InAl2P2Bi [P3m1], on the lattice of InAl2P2Sb | OFR2 | average DOS within approximately ±0.2 eV of the Fermi level 0.202 states/eV per atom
1T-NbTe₂, +1.5% [112̄0] uniaxial strain | optB86b-vdW | average DOS within approximately ±0.2 eV of the Fermi level 0.691 states/eV per atom | mean carrier speed at the Fermi energy 4.244 10⁵ m/s | strain energy 1.608 meV per atom | uniaxial stress σ (positive in tension) 1.352 GPa
ZnGa₃Si₄ [Imm2] | DFT-LDA | average DOS within approximately ±0.2 eV of the Fermi level 0.389 states/eV per atom
MoSi₂ [P4/mmm], constrained to the MoAl₂ lattice | r2SCAN meta-GGA | average DOS within approximately ±0.2 eV of the Fermi level 0.581 states/eV per atom | orientationally averaged unscreened plasma frequency 7.452 eV | intraband plasma energy for polarisation parallel to the basal plane 7.616 eV | c-axis Drude plasma frequency 7.111 eV | orientation-averaged ρλ product 7.584 10⁻¹⁶ Ω m² | basal-plane resistivity scaling figure of merit (ρ0λ) 7.336 10⁻¹⁶ Ω m²
HfIrAl [F4̄3m] | HSE06 hybrid DFT | average DOS within approximately ±0.2 eV of the Fermi level 1.462 states/eV per atom | mean carrier speed at the Fermi energy 2.629 10⁵ m/s
TaO [P4/nmm], -1.2% [001] uniaxial strain | r2SCAN meta-GGA | average DOS within approximately ±0.2 eV of the Fermi level 0.608 states/eV per atom | mean carrier speed at the Fermi energy 4.194 10⁵ m/s
Zr₂CO [R3̄m] | HISS+SOC | average DOS within approximately ±0.2 eV of the Fermi level 0.212 states/eV per atom | mean carrier speed at the Fermi energy 7.830 10⁵ m/s
SrLaSi4 [I-4m2] | rMS-RPBEl | average DOS within approximately ±0.2 eV of the Fermi level 0.307 states/eV per atom